Simulation summary

Crystal & Symmetry & System & Theory & Oxygen-17 hyperfine interaction tensor eigenvalue closest to zero [MHz] & Principal component of A(¹⁷O) with the second-largest magnitude [MHz] & Largest-magnitude principal value of the ¹⁷O hyperfine tensor [MHz] & Core-polarization contribution to the ¹⁷O isotropic hyperfine coupling constant [MHz] \\
\hline
quartz (silicon(IV) oxide) & P3$_{2}$21 & tin–carbon complex (SnSi–CSi), charge +1, spin 1/2, about C1 symmetry, nucleus: O with 1 Si at 1.67 Å, with the most spin & HSE06 & 94.0 & 95.2 & -310 & 112 \\
monoclinic HfO2 & P21/c & Ru on Hf's site, charge +1, spin 3/2, about C1 symmetry, nucleus: O with 1 Ru at 2.06 Å and 3 Hf at 2.18 to 2.31 Å, 2.06 Å from the atom with the most spin & HSE06 & 0.95 & -5.33 & -9.20 & 2.99 \\